Simulation summary

Q: What does r2SCAN give for a neutral Mg-on-Co antisite in MgRuCo2C in P4/mmm (30-atom cell, from the pure elements) (remark: doubtful: it includes the strain energy of another functional's geometry)?
A: The formation energy is 0.46 eV.

Q: What does PBEsol give for a film with its surfaces parallel to the (001) planes of Au2Ga5 (thickness ≈ 10 Å, indices referred to the ordered cell)?
A: The work function is 4.29 eV.

Q: What does PBEsol give for the (110) surface of Ti3GaO in Cmcm (11.8 Å film)?
A: The work function is 3.58 eV.

Task: estimate the r2SCAN+SOC result for a (010)-oriented As4Sc5Se surface in No. 71 (5.4-Å-thick slab).
Answer: work function 3.61 eV

Q: What does HSE06@PBE give for the (10-10) surface of Ga6SbAs5 in P31m (6.1 Å film)?
A: The calculated band gap is 1.29 eV.

Q: What does HSE06 give for a (110)-oriented Ru2WZn surface in No. 123 (6.5-Å-thick slab)?
A: The calculated band gap is 0.00 eV.

Q: What does GAM give for a (101)-oriented Ge2Hf2Ta surface in No. 127 (9.8-Å-thick slab) (remark: doubtful: it includes the strain energy of another functional's geometry)?
A: The surface energy is 2.61 J/m2.

Task: estimate the PBEsol result for CoIrO6Sr in No. 149.
Answer: volume 12.8 Å³/atom